crystal  space group  case  method  remark  energy of substitution [eV]
PdPtZr₆  Pm3̄, #200  hafnium incorporated on the zirconium sublattice (Hf(Zr)), on 1 of 24 sublattice sites  PET-MAD-S 1.6 (machine-learned potential)  -  0.1
W₇Nb  P4/mmm, #123  titanium incorporated on the tungsten sublattice (Ti(W)) (site 4 of 4), on 1 of 28 sublattice sites  GGA-PBEsol  -  -0.5
K2NiF4-type Ca₂SiO₄  -  silver incorporated on the calcium sublattice (Ag(Ca)), on 1 of 10 sublattice sites  r²SCAN  -  7.7
GaLa  C2/c, #15  silicon incorporated on the gallium sublattice (Si(Ga)), on 1 of 14 sublattice sites  GGA-PBEsol  -  -0.5
chalcopyrite GaAgSe₂  -  gold incorporated on the gallium sublattice (Au(Ga)), on 1 of 8 sublattice sites  TM  doubtful: it includes the strain energy of another functional's geometry  2.9
ZnCdTe₂  P3m1, #156  vanadium incorporated on the zinc sublattice, on 1 of 9 sublattice sites  GGA-PBEsol  -  1.6
Ti₂ZrN₃  P3̄m1, #164  oxygen incorporated on the nitrogen sublattice (O(N)) (site 4 of 4), on 1 of 24 sublattice sites  MACE-MPA-0 (machine-learned potential)  -  -1.6
ZnCdSeTe  Pm, #6  bismuth incorporated on the tellurium sublattice (Bi(Te)) (next to 1 Cd and 3 Zn), on 1 of 8 sublattice sites  r²SCAN+SOC  doubtful: it includes the strain energy of another functional's geometry  2.2
Sn₂Ge₃Si₃  Amm2, #38  aluminum incorporated on the tin sublattice (Al(Sn)), on 1 of 8 sublattice sites  HSE  doubtful: it includes the strain energy of another functional's geometry  0.3
Ag₄YMg₆  P6̄m2, #187  indium incorporated on the magnesium sublattice (In(Mg)) (13-fold site), on 1 of 18 sublattice sites  GGA-PBEsol  -  0.0
SiGe  Pnnm, #58  antimony incorporated on the germanium sublattice (Sb(Ge)), on 1 of 16 sublattice sites  HSE  doubtful: it includes the strain energy of another functional's geometry  1.3
Pt₃Ge₂  Cmcm, #63  scandium incorporated on the platinum sublattice (Sc(Pt)) (10-fold site), on 1 of 18 sublattice sites  r²SCAN  -  -1.4
Rh₉La₃P₂  P3̄m1, #164  sulfur incorporated on the phosphorus sublattice (S(P)), on 1 of 4 sublattice sites  PET-OMat-S (machine-learned potential)  -  1.1
Rb₂H₂SeO₂Cl₄  Cmc2₁, #36  sulfur incorporated on the oxygen sublattice (S(O)) (3-fold site), on 1 of 8 sublattice sites  r²SCAN+D3(BJ)-ATM  doubtful: it includes the strain energy of another functional's geometry  1.9
TiPd2  I4/mmm  Cd substituting for Ti, 1 in 9  PET-MAD-S 1.6 (machine-learned potential)  -  1.2
SnPb₂MgSe₄  P1̄, #2  chlorine incorporated on the selenium sublattice (Cl(Se)) (next to 1 Mg, 3 Pb and 2 Sn), on 1 of 16 sublattice sites  PET-OMat-S (machine-learned potential)  -  -0.7
Pd₉Y₂La  P4/mmm, #123  lutetium incorporated on the yttrium sublattice (Lu(Y)), on 1 of 4 sublattice sites  PET-OMAD-S (machine-learned potential)  -  0.4
Zr2Nb3Fe  R-3m  Co substituting for Fe, 1 in 4  HSE  doubtful: it includes the strain energy of another functional's geometry  -0.7
In₂CdO₄  I4₁/amd, #141  thallium incorporated on the cadmium sublattice (Tl(Cd)), on 1 of 4 sublattice sites  r²SCAN  -  1.5
Ga₂Ba₄O  P2₁/m, #11  silicon incorporated on the gallium sublattice (Si(Ga)) (7-fold site), on 1 of 8 sublattice sites  HSE  doubtful: it includes the strain energy of another functional's geometry  0.1
wadsleyite (Mg2SiO4)  Imma  C substituting for Si, 1 in 8  MACE-MPA-0 (machine-learned potential)  -  5.8
InPd₂Zr₂Sb  I4̄2d, #122  iridium incorporated on the palladium sublattice (Ir(Pd)), on 1 of 8 sublattice sites  r²SCAN  -  -0.1
Mo₃WSe₆Te₂  Pmm2, #25  bromine incorporated on the tellurium sublattice (Br(Te)), on 1 of 4 sublattice sites  HSE06+D3(BJ)  doubtful: it includes the strain energy of another functional's geometry  0.6
SnCdPAs  I2₁2₁2₁, #24  selenium incorporated on the arsenic sublattice (Se(As)), on 1 of 8 sublattice sites  r²SCAN  -  0.1